crystal	space group	functional	arithmetic mean of the Voigt and Reuss shear moduli [GPa]	VRH-averaged elastic modulus E [GPa]	single-crystal elastic constant C11 [GPa]	single-crystal elastic constant C12 [GPa]	single-crystal elastic constant C13 [GPa]	single-crystal elastic constant C33 [GPa]
PbSnGe2	R3m, no. 160	MACE-MPA-0 (machine-learned potential)	14.41	38.21	59.06	27.13	23.19	64.11